Computed values

Within HSE06 with spin–orbit coupling, p-type conduction in Mg2HgS3 (Fdd2) is found to have a maximum power factor divided by relaxation time at 300 K of 11 ×10¹⁰ W/(m K² s), a maximum power factor divided by relaxation time at 600 K of 24 ×10¹⁰ W/(m K² s) and a maximum power factor divided by relaxation time at 900 K of 30 ×10¹⁰ W/(m K² s).